Simulation summary

formula, symmetry, system, functional, remark, result, observed
barium hexaboride, "Pm-3m, No. 221", "Cs atom occupying a Ba lattice site (CsBa), 1/4 substitution", hybrid DFT (HSE06), -, calculated HOMO-LUMO gap 0.000 eV, -
claudetite (diarsenic trioxide), "P21/c, No. 14", "ultrathin sheet, 2 ML", HSE06@PBE, -, calculated minimum direct band gap 5.385 eV, "bulk As2O3 (monoclinic, P21/c): band gap 4.0 eV"
InGaAlAs3, "P3m1, No. 156", "(11-20) face, 4.1 Å thick layer", DFT-PBE, doubtful: it includes the strain energy of another functional's geometry, surface formation energy 0.5 J m⁻², -
ordered AlTe0.5Se0.25S0.25, -, ultrathin sheet, PET-OMAD-S+D3(BJ) (machine-learned potential), doubtful: the cell and its end members may not have kept one structure, mixing enthalpy ΔH_mix with respect to Al2TeSe and Al2TeS in the same 2D structure -1.324 meV atom⁻¹, -